First-principles data

hybrid DFT (HSE06) gives a neutral Cu-on-Rh antisite in IrRhCuSi (F-43m) (32-atom cell) (remark: doubtful: the average over energy may be far from the value at the Fermi level itself, and can even change the other way) a mean density of states in a window of roughly ±0.4 eV centred on EF of 0.213 states/eV per atom.

DFT (PBEsol) gives the V_Au^× defect in tetragonal Y3Au2Ag (P4/mmm) (24-site supercell) a mean density of states in a window of roughly ±0.4 eV centred on EF of 0.785 states/eV per atom.

SCAN gives the (010) surface of LiC2HO2 (P-1) (9.4 Å film) (remark: doubtful: the result may owe much to the strain of another method's geometry) a calculated Eg^dir of 3.596 eV.

LDA (VWN) gives trigonal U4ReOsAl6 (P-3m1) a magnetization M of 0.6 μB/atom.

mBEEF predicts that the Pb_Au defect in tetragonal AuCuIn2Te4 (I-42m) (sublattice concentration 1/5) (remark: doubtful: it includes the strain energy of another functional's geometry) has a substitution energy of 0.6 eV.

DFT (PBEsol) gives the Ir_Ag defect in chalcopyrite AISe (sublattice concentration 1/8) (remark: doubtful: it includes the strain energy of another functional's geometry) a substitution energy of 2.5 eV.

HISS+SOC gives the (010) surface of Y2ScZr3N6 (C2/m) (14.7 Å film) a mean density of states in a window of roughly ±0.2 eV centred on EF of 0.308 states/eV per atom.

DFT-LDA predicts that the v_V^× defect (6-fold site) in orthorhombic V3Ni4Si4 (Immm) (33-site supercell) has a mean density of states in a window of roughly ±0.4 eV centred on EF of 0.821 states/eV per atom and a largest on-site spin moment of 0.000 μ_B.

DFT-LDA gives a nanosheet of rhombohedral Te2As2S (R-3m) (1 monolayer) an IP of 5.0 eV.

DFT (r2SCAN) gives Si substituting for Ge (8-fold site) in Pd25Ge9 (P-3) (1 in 9) a unit-cell edge length a of 7.404 angstrom, a unit cell dimension c of 10.60 angstrom, a mean dopant-site bond length (CN = 8) of 2.469 angstrom and a volume change per atom of -0.485 %.

DFT (PBEsol) predicts that a (10-10)-oriented slab of Y6MnSn2 (~14 Å thick, indexed on the ordered crystal's axes, outermost Sn replaced by Pb) has a mean density of states in a window of roughly ±0.2 eV centred on EF of 0.927 states/eV per atom and a largest on-site spin moment of 2.483 μ_B.

hybrid DFT (HSE06) gives rhombohedral CoOsF6 (R-3) a magnetization M of 0.4 μB/atom.